DFT results

When bulk GaSb (F-43m) in which 3.12% of the antimony sites are occupied by germanium (impurity density 5.5×10²⁰ cm⁻³) (periodic array of neutral dopants, at the undoped r2SCAN+rVV10 lattice, no spin-orbit coupling) is calculated with LAK on r2SCAN geometries (remark: not checked against measurements), the free-hole count per dopant is 1.
We ran LAK on r2SCAN geometries on bulk CdTe (F-43m) in which 1.56% of the cadmium sites are occupied by lithium (impurity density 2.3×10²⁰ cm⁻³) (periodic array of neutral dopants, at the undoped r2SCAN+rVV10 lattice, no spin-orbit coupling) (remark: not checked against measurements) and found that its free-hole count per dopant is 1.
We ran TASK on r2SCAN+rVV10 geometries on 2H-WS2 (P63/mmc) with Sb on 2.08% of the S sites (7.7×10²⁰ cm⁻³) (bulk layered crystal, periodic array of neutral dopants, at the undoped r2SCAN+rVV10 lattice, no spin-orbit coupling) (remark: not checked against measurements) and found that its free-hole count per dopant is 1.
When γ-polytype InSe (R3m) where P occupies 6.25% of the Se sites, dopant density 1.1 × 10²¹ cm⁻³ (bulk layered crystal, periodic array of neutral dopants, site beside 3 In (in its layer's lower half, along z), at the undoped r2SCAN+rVV10 lattice, site symmetry 3m, no spin-orbit coupling) is calculated with LAK on r2SCAN+rVV10 geometries (remark: not checked against measurements; another form is close in energy, and other methods may prefer it), the free-hole count per dopant is 1.
We ran TASK on r2SCAN geometries on GaSb (F-43m) with Ca on 3.12% of the Ga sites (5.5×10²⁰ cm⁻³) (periodic array of neutral dopants, at the undoped r2SCAN+rVV10 lattice, site symmetry 3m, no spin-orbit coupling) (remark: not checked against measurements; another form is close in energy, and other methods may prefer it) and found that its free-hole count per dopant is 1.
When AlAs (F-43m) with Si on 6.25% of the As sites (1.4×10²¹ cm⁻³) (periodic array of neutral dopants, at the undoped r2SCAN lattice, no spin-orbit coupling) is calculated with LAK on r2SCAN geometries (remark: not checked against measurements), the free-hole count per dopant is 1.
We ran TASK on r2SCAN geometries on Cd-doped InAlP2 (P-4m2, 1.4×10²¹ cm⁻³, 12.5% of In sites substituted) (ordered alloy, periodic array of neutral dopants, at the undoped r2SCAN lattice, no spin-orbit coupling) (remark: not checked against measurements) and found that its free-hole count per dopant is 1.
When bulk CdTe (F-43m) in which 6.25% of the tellurium sites are occupied by phosphorus (impurity density 9.0×10²⁰ cm⁻³) (periodic array of neutral dopants, at the undoped r2SCAN+rVV10 lattice, no spin-orbit coupling) is calculated with DFT (r2SCAN) (remark: not checked against measurements), the free-hole count per dopant is 1.
We ran LAK on r2SCAN geometries on heavily Si-doped GaAlAs2 (P-4m2) with 1.56% substitution on the As sublattice (3.4×10²⁰ cm⁻³) (ordered alloy, periodic array of neutral dopants, at the undoped r2SCAN lattice, no spin-orbit coupling) (remark: not checked against measurements) and found that its free-hole count per dopant is 1.
We ran LAK on r2SCAN geometries on heavily Cd-doped GaAlAs2 (P-4m2) with 6.25% substitution on the Ga sublattice (6.8×10²⁰ cm⁻³) (ordered alloy, periodic array of neutral dopants, at the undoped r2SCAN lattice, no spin-orbit coupling) (remark: not checked against measurements) and found that its free-hole count per dopant is 1.
When γ-InSe in space group R3m with As on 3.12% of its Se sites, N(As) = 5.3×10²⁰ cm⁻³ (bulk layered crystal, periodic array of neutral dopants, site beside 3 In (in its layer's lower half, along z), at the undoped r2SCAN+rVV10 lattice, site symmetry 3m, no spin-orbit coupling) is calculated with LAK on r2SCAN+rVV10 geometries (remark: not checked against measurements; another form is close in energy, and other methods may prefer it), the free-hole count per dopant is 1.
When ZnTe (F-43m) with As on 6.25% of the Te sites (1.1×10²¹ cm⁻³) (periodic array of neutral dopants, at the undoped r2SCAN+rVV10 lattice, no spin-orbit coupling) is calculated with DFT (r2SCAN) (remark: not checked against measurements), the free-hole count per dopant is 1.
When bulk AlAs (F-43m) in which 3.12% of the aluminum sites are occupied by magnesium (impurity density 6.8×10²⁰ cm⁻³) (periodic array of neutral dopants, at the undoped r2SCAN lattice, no spin-orbit coupling) is calculated with TASK on r2SCAN geometries (remark: not checked against measurements), the free-hole count per dopant is 1.
When bulk InP (F-43m) in which 3.12% of the indium sites are occupied by calcium (impurity density 6.1×10²⁰ cm⁻³) (periodic array of neutral dopants, at the undoped r2SCAN+rVV10 lattice, no spin-orbit coupling) is calculated with DFT (r2SCAN) (remark: not checked against measurements), the free-hole count per dopant is 1.
When heavily Mg-doped GaAlAs2 (P-4m2) with 3.12% substitution on the Ga sublattice (3.4×10²⁰ cm⁻³) (ordered alloy, periodic array of neutral dopants, at the undoped r2SCAN lattice, no spin-orbit coupling) is calculated with DFT (r2SCAN) (remark: not checked against measurements), the free-hole count per dopant is 1.
We ran TASK on r2SCAN+rVV10 geometries on 2H-MoS2 (P63/mmc) with Sb on 2.08% of the S sites (7.7×10²⁰ cm⁻³) (bulk layered crystal, periodic array of neutral dopants, at the undoped r2SCAN+rVV10 lattice, no spin-orbit coupling) (remark: not checked against measurements; one dopant per cell can't show mixed charge states) and found that its free-hole count per dopant is 1.